When the reaction O-[C8H11O2Si]* + MoO2Cl2 → O-MoOCl2(O[C8H11O2Si])* at a full inhibitor layer of trimethoxy(phenyl)silane (bound by SiPh(OMe)3 + H* → SiC8H11O2* + CH4O; 2.1 per nm²) on non-crystalline SiO2 with 4.1 surface OH groups per square nanometer (1.45 nm² surface unit cell, gas-phase pressure of 10 Pa) is calculated with transition-state theory on ωB97M-V//r2SCAN+rVV10 (remark: not checked against measurements; one patch of a glass that a learned potential made; the product can fall back, so it assumes a further step that takes 1 s; the slab has a lower form; with estimated vibrations), the log10(net TOF / s⁻¹) at 250 °C, without competing reactions is -8.7, the log10(net TOF / s⁻¹) at 400 °C, without competing reactions is -9.5 and the log10(net TOF / s⁻¹) at 550 °C, without competing reactions is -10.3. We ran r²SCAN on an O atom (bonded to 3 Ga; 3.72 Å from the defect) at interstitial H (charge +1; as a hydroxyl; nearest metals Ga at 2.5 Å, Ga at 2.7 Å, Ga at 2.8 Å, Ga at 2.8 Å and Ga at 2.8 Å) in Ga2O3 in the amorphous phase (remark: not checked against measurements; a learned potential made the glass; without the cell's charged background, about 0.2 eV higher per unit of positive charge; with the core hole its sign may differ) and found that its initial-state O 1s core-level binding energy shift relative to the O average in the defect-free film is -0.61 eV and its initial-state O 1s core-level binding energy shift relative to the same atom in the defect-free structure is 0.04 eV. When Li2Ta3N5 [C2/m] (r2SCAN structure, axes b < c < a) is calculated with r²SCAN, the resistivity × mean free path (constant MFP, based on direction-averaged conductivity) is 22.4 ×10⁻¹⁶ Ω m². When the aqueous cleavage of the Si-C bond of Si(OH)3-CH2Cl (a cluster model of a low-k film, as made or after a plasma) by acid hydrolysis with H3O⁺ (reactants plus 3 explicit H2O, etchant conc. 1 M, direct non-adduct route) is calculated with ωB97M-V/SMD//B3LYP-D4 (remark: this method missed its lab check; probably too high, as the hydronium must stay beside the bond), the gas-phase electronic energy term in the Gibbs free energy barrier ΔG‡ at 25 °C is 116.2 kJ mol⁻¹, the continuum solvation contribution to the Gibbs energy of activation at 25 °C is 14.8 kJ mol⁻¹, the zero-point component ΔE_ZPE of the Gibbs activation energy at 25 °C is 4.6 kJ mol⁻¹, the thermal enthalpy part of the Gibbs energy barrier at 25 °C is -5.9 kJ mol⁻¹ and the entropic contribution (−TΔS‡) to the Gibbs free energy of activation at 25 °C is 66.1 kJ mol⁻¹. We ran HSE06 on r2SCAN geometries on a Ga atom (bonded to 4 O; 3.81 Å from the defect) at interstitial H (charge -1; as a hydroxyl; nearest metals Zn at 2.4 Å, In at 2.7 Å, In at 2.8 Å, Zn at 2.9 Å and In at 2.9 Å) in amorphous InGaZnO4 of low density (4.75 g/cm³) (remark: such values missed their lab check; a learned potential made the glass; metals trap two of the electrons, and in HSE06 such forms are almost never as stable as charge +1; includes a lasting rearrangement of the glass) and found that its NQCC C_Q for Ga-71 is 30.8 MHz. When one H atom captured in an O vacancy in a-InGaZnO_x (In:Ga:Zn = 3:1:1) (charge state q = -1, H with one Ga neighbor at 1.66 Å, In neighbors at 2.03 and 2.37 Å and the closest O 2.18 Å away) is calculated with r²SCAN (remark: a learned potential made the glass; this method's wavenumbers just missed their lab check), the ω_max of H (harmonic) is 1480 1/cm and the Bader charge of H is -0.49 e. When an O monovacancy near the interface of Al2O3-capped, As-terminated In0.5Ga0.5As(001) (2.8 Å into the amorphous Al2O3 from interface 1, the upper As-terminated (001) face of In0.5Ga0.5As against Al2O3, at a site bonded to 3 Al, Fermi level at the VBM of In0.5Ga0.5As, against O2 molecules) is calculated with HISS (remark: one site in one model; not checked against measurements), the formation energy of the defect with charge q = 0 is 6.71 eV. When an In atom (neighbours O at 2.01, 2.03, 2.05, 2.27 and 2.31 Å; nearest metal Ga at 3.00 Å; 5.1 Å from the defect) at an O vacancy (charge +1; the missing O was bonded to 3 Ga; nearest metals Ga at 1.8 Å, Ga at 2.0 Å, Ga at 2.2 Å, In at 3.3 Å and Ga at 3.4 Å) in a-In-Ga-O (cation ratio In:Ga = 1:2) is calculated with r²SCAN (remark: not checked against measurements; a learned potential made the glass; this method's Ga and In couplings were 30 to 70% too small in two measured radicals; the isotropic part lacks core polarization; this form is never the stable one in HSE06), the ¹¹⁵In isotropic hyperfine coupling constant is 50.3 MHz, the smallest-magnitude eigenvalue of the In-115 hyperfine matrix is 47.9 MHz, the ¹¹⁵In hyperfine coupling tensor principal component (intermediate in magnitude) is 48.3 MHz and the principal ¹¹⁵In hyperfine coupling constant of greatest magnitude is 54.7 MHz. We ran r2SCAN ΔSCF on r2SCAN+rVV10 geometries on an O atom (in HO2; bonded to O, and to 2 Hf of the surface) of reacted H2O2 (split into HO2 (on Hf) and H (on O)) on bare m-HfO2(-111) surface (adsorption density 0.76 nm⁻²) (remark: not checked against measurements; other products may be lower) and found that its initial-state part of the O 1s shift (relative to O bonded to H and O in gaseous H2O2) is -0.32 eV. When the gas-phase reaction GeH3(OtBu) → GeH3 + OtBu is calculated with ωB97M(2)//PBE0-D3(BJ) (remark: not checked against measurements), the ΔH_diss(298 K) of the bond is 370.9 kJ mol⁻¹. When random substitution of nitrogen by carbon in tantalum mononitride [Fm-3m] (24% of N sites, equivalent to 12.0 per 100 total lattice sites) is calculated with r2SCAN on PBEsol geometries (remark: the perfect host distorts too), the Fermi-level DOS per atom is 0.30 states/(eV atom). We ran ωB97M-V//ωB97X-D3(BJ) on the gas-phase dissociative ionization e⁻ + SiH2Me → SiH2 + CH3⁺ + 2 e⁻ (remark: not checked against measurements) and found that its thermochemical onset at 0 K is 12.40 eV. We ran transition-state theory on rev-vdW-DF2//r2SCAN+rVV10 on (ethylcyclopentadienyl)(pyrrolyl)ruthenium adsorbed on amorphous Si3N4 with 4.3 NH2 and 4.3 NH per nm² (1.16 nm² cell, gas at 10 Pa) (remark: not checked against measurements; one patch of a glass that a learned potential made; the slab has a lower form) and found that its log10 θ_eq of the intact molecule at 250 °C, neglecting reactions is -6.6. We ran r2SCAN+rVV10//rev-vdW-DF2 on the reaction 3 MoBr4(g) + 1/2 Si2Cl6(g) + 15/2 H2(g) → Mo3Si(s) + 12 HBr(g) + 3 HCl(g) (remark: this method missed its lab check, putting depositions too far uphill) and found that its ZPE-uncorrected reaction energy (electronic energies only) is 4.59 eV, its Gibbs free energy of reaction at 200 °C and 1 bar partial pressure of each gas is 1.93 eV, its Gibbs free energy of reaction at 300 °C and 1 bar partial pressure of each gas is 1.40 eV and its Gibbs free energy of reaction at 400 °C and 1 bar partial pressure of each gas is 0.90 eV. We ran ωB97M-V//ωB97X-D3(BJ) on gaseous La(NH2) (name: amidolanthanum) (remark: not checked against measurements; not a one-electron transition, so may not be a spectrum's first strong band) and found that its ionization energy without geometry relaxation is 5.30 eV. When a C atom (bonded to 3 H and Pt; C-Pt 2.05 Å) of intact adsorbed Pt(MeCp)Me3 on bare Ir(111) (coverage 0.98 per nm²) is calculated with r2SCAN+rVV10, the bond distance R(C–H) is 1.09 angstrom and the vertical position with respect to the top non-H surface atom prior to adsorption is 5.4 angstrom. We ran DD-RSH-CAM on Gd incorporated on the C sublattice in 4H-carborundum (2a site, CN = 4 (Si), d_avg = 1.89 Å) and found that its d_min(Gd–C), q = +5 is 2.52 angstrom, its Gd off-site displacement, q = +5 is 0.99 angstrom, its d_min(Gd–C), q = +4 is 2.50 angstrom, its Gd off-site displacement, q = +4 is 0.98 angstrom, its d_min(Gd–Si), q = +3 is 2.36 angstrom and its Gd off-site displacement, q = +3 is 1.00 angstrom. We ran RPBE on Si at the Σ5 symmetric tilt GB in bcc Mo with boundary plane (210) and tilt axis [001] (areal solute density 1.13 atoms/nm²) (remark: the same calculation in r2SCAN missed its lab check) and found that its solute segregation energy from its most stable site in bulk Mo to the most favourable segregation site (negative for exothermic segregation) is -1.35 eV. When wurtzite AlN containing 16.7 at.% iron relative to total cations (unstressed, disorder represented by a single Al40Fe8N48 quasirandom cell) is calculated with r2SCAN+rVV10 (remark: an electronic state is unsure), the stiffened longitudinal acoustic velocity along c is 10.25 km/s. When Ti(N(CH3)2)4 adsorbed on Si/Ti-terminated C54-TiSi2(131) (axes a < b < c) is calculated with detailed balance with unit sticking on optB88-vdW//rev-vdW-DF2 (remark: the same calculation in rev-vdW-DF2 missed its lab check on binding energies; some starts fell apart, so it may be short-lived), the common logarithm of the desorption rate coefficient k_des in s⁻¹ at 200 °C is -5.4, the common logarithm of the desorption rate coefficient k_des in s⁻¹ at 300 °C is -0.2 and the common logarithm of the desorption rate coefficient k_des in s⁻¹ at 400 °C is 3.4. When Mo on Si's site in diamond cubic Si [Fd-3m] (in its lowest form at each charge) is calculated with DD-r2SCAN, the charge-state -1 relaxation volume, Fermi level pinned to the valence band edge is 4.3 Å^3, the ΔV_rel (q = -1, E_F = E_C) is 7.0 Å^3, the minimum dE_f/dε over defect orientations for biaxial tensile strain in the (001) plane, q = -1, E_F at the VBM is -47 meV/%, the maximum dE_f/dε over defect orientations for biaxial tensile strain in the (001) plane, q = -1, E_F at the VBM is -6 meV/%, the dE_f/dε for uniaxial stress ∥ [110] (ε > 0 in tension, q = -1, E_F = E_VBM, min. over orientations) is -22 meV/% and the strain coefficient of the formation energy (tension positive) for uniaxial loading along [110] with free lateral relaxation, most positive over orientations, charge -1, Fermi level at E_V is -3 meV/%. We ran rev-vdW-DF2 on CH3C(CH2)CH3(ads) on RhAl(110) with Al/Rh termination and found that its minimum adsorbate–surface C–Rh distance is 2.24 angstrom and its largest C-C bond length inside the adsorbate is 1.51 angstrom. We ran HSE06+rVV10 on r2SCAN+rVV10 geometries on one indium atom on an unsupported 1T-phase ZrS2 monolayer with one sulfur vacancy on the upper side (remark: the same calculation in r2SCAN+rVV10 missed its lab check; the saddle is unconfirmed) and found that its E_TS (through-sheet penetration, free atom = 0) is 0.93 eV and its energy of the penetration transition state referenced to the adatom on the pristine sheet is 3.35 eV. We ran rev-vdW-DF2 on splitting of chemisorbed CH3CH into adsorbed CH2CH and a hydrogen adatom on Al-terminated θ-CuAl2(001) (remark: not checked against measurements) and found that its ΔE_r (each adsorbed species calculated separately) is 0.22 eV. When a Zn atom (bonded to 4 O; 3.93 Å from the defect) at interstitial H (charge -1; as H on metal; nearest metals Zn at 1.6 Å, Zn at 1.9 Å, In at 2.9 Å, Zn at 3.0 Å and Zn at 3.0 Å) in amorphous In-Zn oxide (In:Zn = 1:3) is calculated with LAK on r2SCAN geometries (remark: such values missed their lab check; a learned potential made the glass; usually not the lowest form at this charge; the sign means little, as η is near 1), the ⁶⁷Zn NMR quadrupolar coupling parameter C_Q is 22.3 MHz. When migration of the F interstitial in titanium [P6_3/mmc] (highest-D direction, nearly independent of orientation) is calculated with RPBE + harmonic transition-state theory on rescaled r2SCAN geometries and vibrations (remark: not checked against measurements), the log₁₀ D (D in m²/s) at 100 °C is -22.6, the log₁₀ D (D in m²/s) at 400 °C is -15.3, the log₁₀ D (D in m²/s) at 800 °C is -11.8, the Arrhenius activation energy E_a of diffusion at 400 °C is 1.24 eV and the log10 of the diffusion pre-exponential factor D_0 (m²/s) at 400 °C is -6.0. When a substitutional Ge dopant in tellurium-I (at the chemical-potential limit giving the lowest formation energy, Δμ(Ge) = -0.13 eV, Δμ(Te) = 0 eV (elemental references)) is calculated with r2SCAN+rVV10 with HSE06 band edges (remark: an unsure finite-size correction; not checked against measurements), the formation energy at the VBM for charge state -2 is 1.38 eV and the energy of defect formation with the Fermi level at the gap centre is 0.77 eV. We ran HSE06 on TaPt2 [Cmcm] (r2SCAN-relaxed structure, c < b < a) and found that its a-axis ρ₀λ figure of merit in the constant-mean-free-path approximation is 21.5 ×10⁻¹⁶ Ω m², its resistivity–mean free path product for transport along b, constant-λ approximation is 16.4 ×10⁻¹⁶ Ω m², its ρλ along the c axis at constant λ is 13.8 ×10⁻¹⁶ Ω m² and its resistivity × mean free path (constant MFP, based on direction-averaged conductivity) is 16.7 ×10⁻¹⁶ Ω m². When dissolved Li in RuAl [Pm-3m] (rich limits set by the pure elements or spontaneous vacancies, ignoring other compounds) is calculated with PBEsol on r2SCAN geometries (remark: the same calculation in r2SCAN missed its lab check; this route is in doubt), the equilibrium E_a for Ru-vacancy-assisted diffusion from the ground-state site, Ru-rich is 3.94 eV, the activation energy for Al-vacancy-mediated diffusion at equilibrium under Ru-rich conditions, referenced to the most stable site is 6.21 eV, the activation energy for Ru-vacancy-mediated diffusion at equilibrium under Al-rich conditions, referenced to the most stable site is 2.69 eV and the equilibrium E_a for Al-vacancy-assisted diffusion from the ground-state site, Al-rich is 9.96 eV. When Hf-doped wurtzite GaN with Hf on 12.5% of cation sites and charge-compensating vacancies on 4.17% of cation sites (unstressed, disorder represented by a single Ga40Hf6N48 quasirandom cell) is calculated with r2SCAN+rVV10, the volume/cation is 23.38 Å^3, the unit-cell c/a ratio is 1.593 and the u_avg (wurtzite internal parameter) is 0.3875. We ran r2SCAN+rVV10 on Be-substituted rocksalt MgO (1 Be_Mg per 16-f.u. cell) (SG R3m, σ_ij = 0, pseudocubic a ≤ b ≤ c) (remark: not checked against measurements) and found that its unit cell parameter a is 4.175 angstrom, its b-axis lattice constant is 4.175 angstrom, its c lattice parameter is 4.175 angstrom, its unit-cell volume per formula unit (V/Z) is 18.19 Å^3 and its max(abs(α − 90°), abs(β − 90°), abs(γ − 90°)) is 0.2 deg. When a C atom (in C3H9Si; bonded to 3 H and Si; one of 3 alike) of the adsorbed product of the step O-H* + SiMe3(NMe2) → O-SiMe3* + HNMe2 on Ge(100)-(2×1), with one OH and one H on each dimer, and every OH on the same side of the row (coverage 0.78 per nm²) is calculated with r2SCAN on r2SCAN+rVV10 geometries (remark: the product may have lower forms), the Q_Bader of C (ground state) is -0.71 e, the Bader atomic charge q(C) in the core-hole final state, hole charge counted is -1.39 e, the gain in QTAIM electron population of the adsorbate due to the core hole (exaggerates the charge transfer) is 0.10 and the spread of initial-state C 1s binding-energy shifts over like sites (maximum minus minimum) is 0.12 eV.